## Hf2SnSe5Te in Cm
rVV10 results
lowest Γ-point phonon frequency excluding acoustic modes (imaginary reported as negative): 38.68 1/cm

## CdPbO3 in R-3
MACE-MPA-0 (machine-learned potential) results
lowest Γ-point phonon frequency excluding acoustic modes (imaginary reported as negative): 80.24 1/cm

## InGaSe2 in Pmm2
MACE-MPA-0+D3(BJ) (machine-learned potential) results
lowest Γ-point phonon frequency excluding acoustic modes (imaginary reported as negative): 18.09 1/cm

## RuCoNiAl in I-4m2
PBEsol results
lowest Γ-point phonon frequency excluding acoustic modes (imaginary reported as negative): 176.5 1/cm

## Sn3Te2S2 in C2/m
PET-OMAD-S (machine-learned potential) results
lowest Γ-point phonon frequency excluding acoustic modes (imaginary reported as negative): 51.21 1/cm

## WNiAl in Cmmm
PBEsol results
lowest Γ-point phonon frequency excluding acoustic modes (imaginary reported as negative): 127.0 1/cm

## Sc2BiSbO8 in Cmmm
SevenNet-0 (machine-learned potential) results
lowest Γ-point phonon frequency excluding acoustic modes (imaginary reported as negative): 99.32 1/cm

## BaLaAgS3 in P21/m
PBEsol results
lowest Γ-point phonon frequency excluding acoustic modes (imaginary reported as negative): 58.51 1/cm